DFT results

m-hafnium oxide, ruthenium dopant on a hafnium site (Ru_Hf) by DD-RSH-CAM (remark: less sure for a partly filled d or f shell) → transition level above valence band (-2/-4) 6.16 eV, transition level below conduction band (-2/-4) 0.62 eV
4H-silicon carbide, interstitial iridium (Irᵢ), net spin 1 μB at charge +2 and 0 μB at charge +1, in a metastable form at charge +1 by HISS (remark: one charge is never the lowest (negative U); this method missed its lab check) → transition level above valence band (+2/+1) 1.95 eV, transition level below conduction band (+2/+1) 1.73 eV